Computed values

| Formula | System | Functional | Remark | Arrhenius activation energy of the reaction from the adsorbed state (250 °C) [eV] | Log10 of the rate constant of the reaction from the adsorbed state in s⁻¹ (250 °C) | Log10 of the reverse rate constant in s⁻¹ (250 °C) | Log10 of the forward rate per site in s⁻¹, ignoring the reverse reaction (250 °C) |
|---|---|---|---|---|---|---|---|
| amorphous SiO2 with 4.1 OH per nm² | reaction AsH3 → AsH2* + H* (with the H going to the surface's O, opening one of the surface's Si-O bonds), 1.45 nm² cell, gas at 10 Pa | transition-state theory on rev-vdW-DF2//r2SCAN+rVV10 | this method missed its lab check on sticking probabilities; one patch of a glass that a learned potential made; the slab has a lower form | 2.11 | -8.3 | 3.1 | -15.8 |